Compound & Space group & Case & Theory & κL [W/(m K)] & Isotopically pure lattice thermal conductivity [W/(m K)] & Polycrystalline lattice thermal conductivity (100 nm grain size) [W/(m K)] & Phononic thermal diffusivity [mm²/s] & CV per unit volume [MJ/(m³ K)] & Heat-capacity-weighted phonon–phonon linewidth in per cent of frequency \\
\hline
Co2F2O3Te & Pnma & at 600 K & r2SCAN+U & 2.3 & 2.3 & 2.0 & 0.74 & 3.10 & 5.2 \\